DFT results

Calculations on the reaction CCO* → CO* + C* on Pt(111) with harmonic transition-state theory on rev-vdW-DF2 (remark: this method missed its lab check on barriers) yield a log₁₀ of the forward rate constant k$_{f}$ (s⁻¹) at 200 °C of 4.2, a log₁₀ of the forward rate constant k$_{f}$ (s⁻¹) at 300 °C of 5.7, a log₁₀ of the forward rate constant k$_{f}$ (s⁻¹) at 400 °C of 6.8 and a log10 of the backward rate constant in site⁻¹ s⁻¹ at 300 °C and unit coverages of 0.4. With HSE06 hybrid DFT, we obtain for cobalt ad-atom on a single freestanding sheet of 2H-phase MoSe$_{2}$ (remark: the spin is unsure; such sites, shapes and spins missed their lab check) a spin magnetic moment per supercell, charge state 0 of 3 Bohr magnetons. With HSE06 hybrid DFT, we obtain for germanium dangling bond with two Ge neighbors and one O neighbor, near the interface between Ge(001) and GeO$_{2}$ (0.9 Å into the Ge from interface 1, total charge 0, reaction: Ge• + H2 → Ge-H + H) (remark: one path at one site in one model; the released atom ends up bonded, not free; not checked against measurements) an E$_{TS}$ − E$_{IS}$ of 1.33 eV. Calculations on a B atom (bonded to 3 Cl, and to O of the surface) of intact adsorbed BCl3 on dehydrated amorphous SiO$_{2}$ surface exposing strained silicon atoms and bearing 1.4 free OH groups per square nanometer (coverage 0.69 × 10¹⁴ cm⁻²) with r2SCAN ΔSCF on r2SCAN+rVV10 geometries (remark: not checked against measurements; one small patch, and a learned potential made the glass; the surface is metastable, as it has a lower form; at best metastable, as a reacted form is lower) yield a ΔBE(B 1s) vs. gas-phase BCl$_{3}$ (reference B bonded to 3 Cl) of -1.08 eV, an initial-state contribution to the B 1s core-level shift relative to B bonded to 3 Cl in gas-phase BCl$_{3}$ of -0.26 eV and a screening term in ΔE$_{B}$(B 1s) relative to B bound to 3 Cl in BCl$_{3}$(g) of -0.82 eV. Calculations on gaseous CrO2(OH) (name: hydroxodioxochromium) with ωB97M-V//ωB97X-D3(BJ) (remark: not checked against measurements) yield a vertical detachment energy of the anion of 3.27 eV. Calculations on the gas-phase dissociative electron attachment e⁻ + Sr(C5Me5)2 → Sr(C5Me5) + C5Me5⁻ with PBE0-D3(BJ)//ωB97X-D3(BJ) (remark: not checked against measurements) yield a 0 K thermochemical limit for the reaction of 2.06 eV. Calculations on the reaction SiBr3N(CH3)2* → SiBr2N(CH3)2* + Br* on Si-terminated TiSi(210) (axes b < c < a) with optB88-vdW//rev-vdW-DF2 (remark: not checked against measurements) yield a reaction energy relative to isolated adsorbed species, without coadsorbate interactions of -1.64 eV. With rev-vdW-DF2 on r2SCAN+rVV10 geometries, we obtain for the reaction Si-H + H2 → Si-H + H2 of one molecule with one Si-H bond in hydrogenated amorphous Si network (H$_{12}$Si$_{108}$) in which 10% of the atoms are H (for a typical Si–H bond of 1.5 Å, d(Si–H) = 1.50 Å and d(Si–Si) = 2.33, 2.35, 2.48 Å at the attacked Si, departing H coordinated to 1 Si) (remark: barely checked against measurements; a learned potential made the glass; other bonds change too; some cells of the glass have a lower form; probably about 0.2 eV too low, to judge by coupled cluster on molecules) a TS energy (relative to the isolated molecule and bare glass) of 2.34 eV. With RPBE//rev-vdW-DF2, we obtain for MoF5 (space group C2/m) (remark: has imaginary modes; open d shells are described poorly without a U; only collinear orders in a small cell were searched) a net magnetic moment per f.u. of 0.00 Bohr magnetons and a largest atomic magnetic moment of 0.74 Bohr magnetons. With rev-vdW-DF2//r2SCAN+rVV10, we obtain for SiPh(OMe)3 adsorbed on hydroxylated monoclinic HfO2(-111), with 2.3 terminal OH and 2.3 bridging OH per nm² (undissociated, 0.76 molecules/nm²) (remark: not checked against measurements) an adsorption energy (negative if bound) of -1.85 eV. With ωB97X-D3(BJ), we obtain for gaseous Hf(NH2)3(NMe2) (name: triamido(dimethylamido)hafnium) a zero point energy (ZPE) of 4.214 eV. Calculations on H on N's site in Al7BN8 (space group Cm) (an ordered alloy, on the 2a site with 1 B + 3 Al neighbours at a mean 1.83 Å, in the growth that favours it most, with chemical potentials relative to the elements of -0.71 eV for H and -2.75 eV for N) with r2SCAN with HSE06 band edges (remark: the host itself is unstable; the chemical potentials are unsure; not checked against measurements) yield a defect formation energy at the valence band maximum (q = +2) of -3.46 eV, a defect formation energy at the valence band maximum (q = +1) of 0.00 eV, a defect formation energy at the valence band maximum (q = 0) of 2.48 eV, a defect formation energy at the valence band maximum (q = -1) of 7.12 eV, a defect formation energy at the valence band maximum (q = -2) of 12.07 eV and an energy of defect formation with the Fermi level at the gap centre of 1.62 eV. With rev-vdW-DF2, we obtain for the reaction Ru(acac)(CO)* → Ru(acac)* + CO* on Ru(10-15) (acac: acetylacetonate) (remark: this method puts whole depositions too far uphill) a reaction energy relative to isolated adsorbed species, without coadsorbate interactions of -0.11 eV. Calculations on the reaction PH3(g) → PH2* + H* (dissociative adsorption; PH2 goes to the Ga atom and H to the P atom) at two bonded surface atoms (bare Ga and bare P) on clean (110) GaP (1.25 nm² supercell) with r2SCAN+rVV10 yield a zero-point vibrational energy (ZPVE) correction to the barrier from the adsorbed state of -0.11 eV, a zero-point vibrational energy (ZPVE) correction to the transition state energy with respect to the isolated reactants of -0.03 eV, a ZPE contribution to the adsorption energy of the intact reactant of 0.08 eV and a zero-point correction to the reaction energy (from the separated reactants to the product) of 0.04 eV. With ωB97X-D3(BJ), we obtain for gaseous Co(NH2)⁻ (quartet, anion of: amidocobalt) a zero point energy (ZPE) of 0.620 eV. With r2SCAN+rVV10, we obtain for NF$_{3}$ on clean RuAl(110) (undissociated, 1.00 molecules/nm²) (remark: this method missed its lab check; at best metastable, as a reacted form is lower in r2SCAN+rVV10) an adsorption energy (negative if bound) of -0.71 eV.